Computed values

compound; case; method; remark; result
isolated system of one neutral chromium atom and one neutral barium atom; state: lowest found, energy reference: free atoms; scalar-relativistic LDA; not checked against measurements; "interaction energy ΔE_int at 0.3 Å 8293.6 eV; interaction energy ΔE_int at 0.35 Å 5601.3 eV; interaction energy ΔE_int at 0.4 Å 3942.0 eV; interaction energy ΔE_int at 0.45 Å 2829.0 eV; interaction energy ΔE_int at 0.5 Å 2029.1 eV; interaction energy ΔE_int at 0.6 Å 1090.2 eV"
isolated system of one neutral niobium atom and one neutral lutetium atom; state: lowest found, energy reference: free atoms; scalar-relativistic CCSD(T); "not checked against measurements; less sure, as one determinant describes the pair poorly"; "interaction energy ΔE_int at 1.8 Å 2.828 eV; interaction energy ΔE_int at 2.2 Å -1.442 eV"
an isolated pair of neutral Na and Tl atoms; lowest electronic state found, relative to the separate atoms; scalar-relativistic ωB97M-V; not checked against measurements; "interaction energy ΔE_int at 0.6 Å 757.2 eV; interaction energy ΔE_int at 0.7 Å 449.0 eV; interaction energy ΔE_int at 0.8 Å 280.4 eV"
isolated system of one neutral aluminum atom and one neutral barium atom; state: lowest found, energy reference: free atoms; scalar-relativistic MP2; "not checked against measurements; less sure, as one determinant describes the pair poorly"; interaction energy ΔE_int at 0.45 Å 1784.0 eV
isolated system of one neutral indium atom and one neutral iridium atom; state: lowest found, energy reference: free atoms; scalar-relativistic Hartree-Fock; "not checked against measurements; lacks spin-orbit coupling, which matters here"; "interaction energy ΔE_int at 1.8 Å 9.960 eV; interaction energy ΔE_int at 2 Å 3.604 eV; interaction energy ΔE_int at 2.2 Å 0.911 eV; interaction energy ΔE_int at 2.4 Å -0.393 eV"
isolated system of one neutral manganese atom and one neutral platinum atom; state: lowest found, energy reference: free atoms; scalar-relativistic MP2; "not checked against measurements; lacks spin-orbit coupling, which matters here; far from CCSD(T), as second order isn't enough"; interaction energy ΔE_int at 1.4 Å 19.08 eV
isolated system of one neutral iron atom and one neutral tin atom; state: lowest found, energy reference: free atoms; scalar-relativistic ωB97M-V; not checked against measurements; "interaction energy ΔE_int at 1.3 Å 43.40 eV; interaction energy ΔE_int at 1.4 Å 28.15 eV; interaction energy ΔE_int at 1.5 Å 18.10 eV; interaction energy ΔE_int at 1.6 Å 11.53 eV; interaction energy ΔE_int at 1.8 Å 3.887 eV; interaction energy ΔE_int at 2 Å 0.533 eV"
isolated system of one neutral fluorine atom and one neutral technetium atom; state: lowest found, energy reference: free atoms; scalar-relativistic ωB97M-V; not checked against measurements; "interaction energy ΔE_int at 0.5 Å 779.1 eV; interaction energy ΔE_int at 0.6 Å 424.2 eV; interaction energy ΔE_int at 0.7 Å 231.6 eV; interaction energy ΔE_int at 0.8 Å 130.3 eV; interaction energy ΔE_int at 0.9 Å 75.54 eV; interaction energy ΔE_int at 1 Å 44.38 eV"
isolated system of one neutral argon atom and one neutral osmium atom; state: lowest found, energy reference: free atoms; scalar-relativistic ωB97M-V; not checked against measurements; "interaction energy ΔE_int at 0.3 Å 7907.5 eV; interaction energy ΔE_int at 0.35 Å 5294.4 eV; interaction energy ΔE_int at 0.4 Å 3656.1 eV; interaction energy ΔE_int at 0.45 Å 2573.0 eV; interaction energy ΔE_int at 0.5 Å 1851.5 eV; interaction energy ΔE_int at 0.6 Å 1026.7 eV"
an isolated pair of neutral Si and Os atoms; lowest electronic state found, relative to the separate atoms; scalar-relativistic Hartree-Fock; not checked against measurements; "interaction energy ΔE_int at 0.25 Å 9918.8 eV; interaction energy ΔE_int at 0.3 Å 6329.2 eV; interaction energy ΔE_int at 0.35 Å 4245.8 eV; interaction energy ΔE_int at 0.4 Å 2957.4 eV; interaction energy ΔE_int at 0.45 Å 2101.2 eV; interaction energy ΔE_int at 0.5 Å 1515.2 eV"
isolated system of one neutral gallium atom and one neutral mercury atom; state: lowest found, energy reference: free atoms; scalar-relativistic r2SCAN; not checked against measurements; "interaction energy ΔE_int at 0.8 Å 524.8 eV; interaction energy ΔE_int at 0.9 Å 325.9 eV; interaction energy ΔE_int at 1 Å 206.7 eV; interaction energy ΔE_int at 1.1 Å 130.8 eV; interaction energy ΔE_int at 1.2 Å 83.30 eV; interaction energy ΔE_int at 1.3 Å 53.32 eV"
isolated system of one neutral aluminum atom and one neutral silicon atom; state: lowest found, energy reference: free atoms; scalar-relativistic ωB97M-V; not checked against measurements; "interaction energy ΔE_int at 0.9 Å 72.29 eV; interaction energy ΔE_int at 1 Å 49.34 eV; interaction energy ΔE_int at 1.1 Å 34.59 eV; interaction energy ΔE_int at 1.2 Å 24.54 eV; interaction energy ΔE_int at 1.3 Å 17.26 eV; interaction energy ΔE_int at 1.4 Å 11.62 eV"
an isolated pair of neutral F and Rh atoms; lowest electronic state found, relative to the separate atoms; scalar-relativistic LDA; not checked against measurements; "interaction energy ΔE_int at 1.1 Å 25.99 eV; interaction energy ΔE_int at 1.2 Å 12.95 eV; interaction energy ΔE_int at 1.3 Å 4.947 eV; interaction energy ΔE_int at 1.4 Å 0.162 eV; interaction energy ΔE_int at 1.5 Å -2.717 eV; interaction energy ΔE_int at 1.6 Å -4.310 eV"
isolated system of one neutral copper atom and one neutral molybdenum atom; state: lowest found, energy reference: free atoms; scalar-relativistic Hartree-Fock; not checked against measurements; interaction energy ΔE_int at 2.2 Å 1.093 eV
an isolated pair of neutral Ne and Cs atoms; lowest electronic state found, relative to the separate atoms; scalar-relativistic r2SCAN; "not checked against measurements; the basis may hold a barely bound electron too tightly"; interaction energy ΔE_int at 0.35 Å 2777.2 eV
isolated system of one neutral silicon atom and one neutral xenon atom; state: lowest found, energy reference: free atoms; scalar-relativistic PBE0; not checked against measurements; "interaction energy ΔE_int at 0.6 Å 839.6 eV; interaction energy ΔE_int at 0.7 Å 513.5 eV; interaction energy ΔE_int at 0.8 Å 322.1 eV; interaction energy ΔE_int at 0.9 Å 211.8 eV; interaction energy ΔE_int at 1 Å 145.2 eV; interaction energy ΔE_int at 1.1 Å 102.2 eV"